When the gas-phase reaction AlCl2(NEtMe) → AlCl(NEtMe) + Cl is calculated with CCSD(T)//PBE0-D3(BJ) (remark: not checked against measurements), the bond dissociation energy at 298 K (as an enthalpy) is 492.9 kJ mol⁻¹.
We ran HSE06 on r2SCAN geometries on an In atom (bonded to 6 O; 3.91 Å from the defect) at interstitial H (charge -1; as H on metal; nearest metals Zn at 1.6 Å, Zn at 1.9 Å, Zn at 2.6 Å, Ga at 2.8 Å and Zn at 3.2 Å) in amorphous 1:1:2 indium-gallium-zinc oxide (remark: such values missed their lab check, which had only other elements; a learned potential made the glass; usually not the lowest form at this charge) and found that its ¹¹⁵In quadrupolar coupling constant C_Q is -312 MHz.
We ran r²SCAN on a freestanding [100]-oriented nanowire, 0.65 nm in diameter, of Al3Ti (titanium trialuminide) in I4/mmm (D022 structure, 8 atoms per repeat, as Al6Ti2) (remark: magnetic here, unlike the bulk, perhaps spuriously) and found that its mean bond-length relaxation (d_relaxed − d_ideal)/d_ideal from the ideal cut is -3.1 % and its maximum transverse internuclear separation d_max in the wire is 5.4 Å.
When the surface reaction CH3CHC(C)O_ads → CH2CHC(C)O_ads + H_ads on single-crystal Mo(321) is calculated with harmonic transition-state theory on optB88-vdW//rev-vdW-DF2 (remark: the same calculation in rev-vdW-DF2 missed its lab check on barriers), the log₁₀ of the forward rate constant kf (s⁻¹) at 200 °C is 9.6, the log₁₀ of the forward rate constant kf (s⁻¹) at 300 °C is 10.2, the log₁₀ of the forward rate constant kf (s⁻¹) at 400 °C is 10.7 and the base-10 logarithm of the per-site reverse rate constant in s⁻¹ at 300 °C and unit coverages is 3.1.
We ran r2SCAN+rVV10 on the 4-formula-unit SrTiO3 perovskite supercell with 1 Nb substituted for Ti and 1 N for O (lowest-energy configuration found, zero stress, space group P4, pseudocubic axes with a ≤ b ≤ c) (remark: this method missed its lab check; functionals disagree on whether it's polar; the cell is polar, so this may be a frozen ferroelectric's response; omits the quantum motion that keeps real SrTiO3 non-polar) and found that its a-axis soft-mode frequency is 56 cm⁻¹, its soft-mode frequency along the b axis is 56 cm⁻¹, its soft-mode frequency (E ∥ c) is 142 cm⁻¹, its Δε_soft/ε_ion along a is 0.51, its soft-mode share of the b-axis lattice permittivity is 0.51 and its relative weight of the soft mode in the phonon part of the permittivity (E ∥ c) is 0.27.
When the reaction C4H9S* + H2O → BuSH + OH* at a full inhibitor layer of butanethiol (bound by BuSH + OH* → C4H9S* + H2O; 3.1 per nm²) on amorphous Ta2O5 surface bearing 4.7 OH groups per nm² (simulation cell cross-section 1.27 nm²) is calculated with r2SCAN+rVV10 (remark: one patch of a glass that a learned potential made; the slab has a lower form), the length of the new O-Ta bond in the product is 1.88 Å.
When a free pair of neutral sodium and hafnium atoms (lowest-energy spin-unrestricted solution found) is calculated with scalar-relativistic r2SCAN, the mean-square total spin ⟨S²⟩ at a distance of 0.25 Å is 0.77, the mean-square total spin ⟨S²⟩ at a distance of 0.3 Å is 0.76, the mean-square total spin ⟨S²⟩ at a distance of 0.35 Å is 0.75, the mean-square total spin ⟨S²⟩ at a distance of 0.4 Å is 0.75, the mean-square total spin ⟨S²⟩ at a distance of 0.45 Å is 0.75 and the mean-square total spin ⟨S²⟩ at a distance of 0.5 Å is 0.75.
When polar orthorhombic (Pca21) ZrO2 with Sc on 3.12% of the cation sites and F on 1.56% of the anion sites (zero stress, single Zr31ScO63F SQS cell, homogeneous polarization switching with polar and spacer layers interchanged) is calculated with HSE06 on r2SCAN+rVV10 geometries (remark: another path to the same state is lower), the calculated band gap Eg (at the transition state) is 6.19 eV.
We ran ωB97X-D3(BJ) on the transition state of the gas-phase reaction HfCpCl3 + Si(OH)2(OSiH3)2 → Hf(OSi(OH)(OSiH3)2)CpCl2 + HCl (singlet path; second reactant: a molecular model of a geminal silanol; surface modeled: silica) and found that its absolute frequency of the imaginary mode is 261 cm⁻¹ and its net charge of the first reactant fragment from Hirshfeld population analysis is 0.15 e.
When an O atom (bonded to 1 In, 1 Ga and 1 Zn at 1.86 to 2.05 Å) in a-InGaZnO4 cooled at a rate of 3 × 10¹² K/s (undefected host, quenched structure no. 5) is calculated with HSE06 on r2SCAN geometries (remark: such values missed their lab check; a learned potential made the glass), the oxygen-17 quadrupolar coupling C_Q is 4.75 MHz.
When a carbon dangling bond back-bonded to three silicon atoms near the interface of SiO2 on the polar basal faces of 4H-SiC (model #4) (0.9 Å into the 4H-SiC from its (000-1) carbon-face interface with SiO2 (interface 2)) is calculated with HSE (remark: one site in one model; this method failed its lab check), the effective correlation energy U for defect charge q = 0 is 1.89 eV.
We ran r²SCAN on SiC (polytype 4H, P63mc) with 7.6×10²⁰ cm⁻³ of Ge impurities at 1.56% occupancy of the C sublattice (periodic array of neutral dopants, site beside 4 Si (quasi-cubic), at the undoped r2SCAN lattice, site symmetry 3m) (remark: not checked against measurements; another form is close in energy, and other methods may prefer it) and found that its lattice strain Δc/c₀ at zero stress is 0.432 %, its in-plane lattice strain (⊥ c) on relaxing the cell is 0.418 %, its dopant-induced linear strain normalized to dopant density is 5.59 Å3 and its calculated Eg(strained) − Eg(unstrained) for the dopant-induced lattice strain alone is 0.000 eV.
We ran GGA-PBEsol on migration of the manganese interstitial in HfZrO4 (HZO) in Pc (an ordered alloy, path: the lowest for long-range travel along one line, charge 0) (remark: a change of spin could lower the barrier; a rival form or path lies close; not checked against measurements) and found that its pressure derivative of the migration barrier, dE_m/dP is 4.3 Å3.
We ran PBE0-D3(BJ)//ωB97X-D3(BJ) on the gas-phase dissociative ionization e⁻ + MoO2ClBr → MoOClBr⁺ + O + 2 e⁻ (remark: not checked against measurements) and found that its thermochemical threshold at 0 K is 14.92 eV.
When SiH3(NMe2) adsorbed on bare monoclinic HfO2(-111) (adsorbed without dissociation, 0.76/nm²) is calculated with RPA@PBEsol//r2SCAN+rVV10 (remark: not checked against measurements), the Ead (negative values indicate attraction to the surface) is -1.57 eV.
When SiH3CH3/Cu(111) is calculated with optB88-vdW//rev-vdW-DF2 (remark: the same calculation in rev-vdW-DF2 missed its lab check on binding energies), the Gibbs free energy change on adsorption (harmonic) at 200 °C and 10 Pa is 0.81 eV, the Gibbs free energy change on adsorption (harmonic) at 300 °C and 10 Pa is 1.04 eV and the Gibbs free energy change on adsorption (harmonic) at 400 °C and 10 Pa is 1.27 eV.
When interstitial phosphorus in TaSi2 (tantalum disilicide) in P6222 is calculated with GGA-PBEsol (remark: not checked against measurements), the relative formation energy of P (most stable site = 0) under extreme Ta-rich conditions, at which a native defect forms at no energy cost is 5.21 eV, the relative formation energy of P (most stable site = 0) under extreme Si-rich conditions, at which a native defect forms at no energy cost is 3.16 eV and the formation energy above that of the most favorable P site, for chemical potentials at the middle of their allowed range is 4.18 eV.
When gaseous BaH (name: barium monohydride) is calculated with ωB97M-V without VV10//ωB97X-D3(BJ) (remark: not checked against measurements), the α_iso (static, electronic) is 37.8 Å3.
We ran GGA-PBEsol on diffusion of the interstitial Cu along the Σ3 (112)[1-10] symmetric tilt grain boundary in rock-salt TiN (remark: not checked against measurements) and found that its E_seg relative to the same defect in bulk TiN (negative = bound) is -6.25 eV.
We ran ωB97M-V//ωB97X-D3(BJ) on gas-phase Cl⁻ elimination from InCl(NH3)⁻ (a complex of weakly interacting fragments) to form In(NH3) (remark: not checked against measurements) and found that its E_diss at 0 K is 1.18 eV.
We ran PBEsol on r2SCAN+rVV10 geometries on a vacuum-separated ZrO2 (110) slab containing 6 cation planes and constructed from the tetragonal structure (space group P42/nmc) (Miller indices based on a 3.6 × 3.6 × 5.2 Å unit cell, replacement of 3 O with 2 N, 1 such per 26 Å² cell on each surface) (remark: not checked against measurements) and found that its polymorph energy of the bulk from which the slab was cut, measured from the monoclinic (P21/c) bulk is 78.7 meV per cation.
We ran r2SCAN + Boltzmann transport with a constant mean free path on PbCdCa in P-62m (r2SCAN-relaxed structure) (remark: this method missed its lab check) and found that its effective carrier density derived from the magnitude of the averaged Hall coefficient at 295 K is 0.418 ×10²² cm⁻³ and its Hall mobility at 295 K normalized to a 1 nm mean free path is 2.55 cm²/Vs.
We ran LDA on In/Ta co-substituted anatase TiO2 with 2 In and 2 Ta on the Ti sublattice per 8 f.u. (space group P-1, lowest-energy configuration sampled, fully relaxed at zero pressure, a ≤ b in the parent anatase frame) (remark: not checked against measurements) and found that its unit-cell dimension a is 3.813 Å, its unit cell parameter b is 3.829 Å, its c-axis lattice constant is 10.069 Å, its V_cell/Z is 36.74 Å3 and its maximum deviation of the cell angles from 90° is 1.4 deg.
We ran ωB97M-V//ωB97X-D3(BJ) on the gas-phase dissociative ionization e⁻ + SnCl(OMe) → SnCl + OCH3⁺ (rearranged) + 2 e⁻ (remark: not checked against measurements) and found that its thermochemical threshold at 0 K is 10.56 eV.